DFT results

PET-OMAD-S (machine-learned potential) gives SrRu₂O₆ (space group P-31m) (sheared by +2.25% between the [1-100] and [0001] axes) a lowest q = 0 optical phonon frequency ν_opt (minus sign if imaginary) of 118.2 1/cm.
MACE-MPA-0 (machine-learned potential) gives AgAlSiS4 (space group I-4) a lowest q = 0 optical phonon frequency ν_opt (minus sign if imaginary) of 62.26 1/cm.
hybrid DFT (HSE06) gives Sr₂CaSbBr₂Cl (space group P4/mmm) a lowest q = 0 optical phonon frequency ν_opt (minus sign if imaginary) of 34.82 1/cm.
DFT (r2SCAN) predicts that SnHg₃ZnS₅ (space group R3m) has a lowest q = 0 optical phonon frequency ν_opt (minus sign if imaginary) of -25.04 1/cm.
hybrid DFT (HSE06) gives MgHg₂Zn₃Te₆ (space group P3m1) (ε_[0001] = -3.6%, uniaxial) a lowest q = 0 optical phonon frequency ν_opt (minus sign if imaginary) of 16.92 1/cm.
SOGGA predicts that delafossite CuInO2 (space group R-3m) (+3.6% shear strain between [0001] and [1-100]) has a lowest q = 0 optical phonon frequency ν_opt (minus sign if imaginary) of 123.2 1/cm.
PET-OMat-S (machine-learned potential) gives Mg₂Ni₃Si Laves phase a lowest q = 0 optical phonon frequency ν_opt (minus sign if imaginary) of 113.9 1/cm.
DFT (r2SCAN) predicts that BaCaAsBr (space group R-3m) has a lowest q = 0 optical phonon frequency ν_opt (minus sign if imaginary) of 46.29 1/cm, an average κ_L at room temperature of 0.898 W/m-K, an in-plane (⊥ c) lattice thermal conductivity at room temperature of 0.941 W/m-K, a κ_ph ∥ c at room temperature of 0.814 W/m-K and an average κ_L at room temperature (isotopically pure) of 0.900 W/m-K.
hybrid DFT (HSE06) gives ordered AgGaS₀.₅Se₁.₅ (space group C2) (biaxial ε_∥ = -0.8%, (001) plane) a lowest q = 0 optical phonon frequency ν_opt (minus sign if imaginary) of 30.20 1/cm.
DFT (PBEsol) predicts that Mg3BN3 (space group P4/mmm) (started as P4/mmm) has a lowest q = 0 optical phonon frequency ν_opt (minus sign if imaginary) of 144.8 1/cm, an average κ_L at room temperature of 15.84 W/m-K, an in-plane (⊥ c) lattice thermal conductivity at room temperature of 18.28 W/m-K and an average κ_L at room temperature (isotopically pure) of 16.31 W/m-K.
DFT (r2SCAN) gives Co2FeSi (space group Fm-3m) (-3.6% uniaxial strain along [001]) a lowest q = 0 optical phonon frequency ν_opt (minus sign if imaginary) of 264.5 1/cm.
DFT (PBEsol) predicts that LuMgNO (space group P4/mmm) (biaxial ε_∥ = +2%, (110) plane) has a lowest q = 0 optical phonon frequency ν_opt (minus sign if imaginary) of 86.58 1/cm.
PBE0 gives KZn2BO3Cl2 (space group R32) (-0.75% biaxial strain in the (0001) plane) a lowest q = 0 optical phonon frequency ν_opt (minus sign if imaginary) of 45.00 1/cm.
SevenNet-0 (machine-learned potential) predicts that PdPt₂Bi₂ (space group R-3m) (+2% (0001) biaxial strain, out-of-plane dimension fixed) has a lowest q = 0 optical phonon frequency ν_opt (minus sign if imaginary) of 56.10 1/cm.
DFT (PBEsol) predicts that In₄AlPBi₄ (space group I-4m2) has a lowest q = 0 optical phonon frequency ν_opt (minus sign if imaginary) of 20.57 1/cm.
MACE-MPA-0 (machine-learned potential) predicts that Sr₂IrCuN₂ (space group Pmmm) has a lowest q = 0 optical phonon frequency ν_opt (minus sign if imaginary) of 51.23 1/cm.
DFT (PBEsol) predicts that Cd6TeS4Se (space group Cm) has a lowest q = 0 optical phonon frequency ν_opt (minus sign if imaginary) of 36.49 1/cm.
DFT (r2SCAN) gives SnGe5Si2 (space group Cmm2) a lowest q = 0 optical phonon frequency ν_opt (minus sign if imaginary) of 73.31 1/cm.
DFT (PBEsol) gives GaAl4AsSb4 (space group R3m) (+3% biaxial strain in the (0001) plane, other dimensions held) a lowest q = 0 optical phonon frequency ν_opt (minus sign if imaginary) of 37.29 1/cm.
DFT (PBEsol) gives CoNi₃Cu₂ (space group P3m1) a lowest q = 0 optical phonon frequency ν_opt (minus sign if imaginary) of 71.29 1/cm.
HSE06+D3(BJ) predicts that YZnSbS (space group R-3m) has a lowest q = 0 optical phonon frequency ν_opt (minus sign if imaginary) of 41.52 1/cm.
PET-MAD-S 1.6 (machine-learned potential) gives C15 TiCo₂ a lowest q = 0 optical phonon frequency ν_opt (minus sign if imaginary) of 39.25 1/cm.
DFT (PBEsol) predicts that cubic Laves phase NbCo₂ has a lowest q = 0 optical phonon frequency ν_opt (minus sign if imaginary) of -78.76 1/cm.
PET-OMat-S+D3(BJ) (machine-learned potential) gives MgZn₅Se₄Te₂ (space group P31m) a lowest q = 0 optical phonon frequency ν_opt (minus sign if imaginary) of 42.76 1/cm, an average κ_L at room temperature of 8.204 W/m-K, an in-plane (⊥ c) lattice thermal conductivity at room temperature of 8.345 W/m-K, a κ_ph ∥ c at room temperature of 7.921 W/m-K and an average κ_L at room temperature (isotopically pure) of 8.463 W/m-K.